Simulation summary

Crystal, System, Method, Remark, Result
amorphous InGaZnO4 cooled from the melt at 270 K/ps, "O atom (bonded to 3 In and 1 Ga; to 2 In and 1 Ga without the defect; 3.25 Å from the defect) at an O vacancy (charge +2; the missing O was bonded to 2 In and 1 Ga; nearest metals In at 2.6 Å, In at 2.6 Å, Zn at 2.8 Å, In at 2.9 Å and Ga at 3.1 Å)", r²SCAN, "not checked against measurements; a learned potential made the glass; without the cell's charged background, about 0.2 eV higher per unit of positive charge; with the core hole its sign may differ", "initial-state O 1s core-level binding energy shift relative to the O average in the defect-free film 0.38 eV; O 1s binding energy shift in the initial-state approximation, relative to the same atom without the defect 0.23 eV"
surface step CH2CHCHCHO* + O* → CH2CHCHCO* + OH* on the (111) face of rhodium, -, harmonic transition-state theory on optB88-vdW//rev-vdW-DF2, the same calculation in rev-vdW-DF2 missed its lab check on barriers, "log10(kf/s⁻¹) at 200 °C, per site at unit coverages -0.5; log10(kf/s⁻¹) at 300 °C, per site at unit coverages 1.9; log10(kf/s⁻¹) at 400 °C, per site at unit coverages 3.6; 300 °C reverse rate constant per site at unit coverages, log10(k/s⁻¹) 1.9"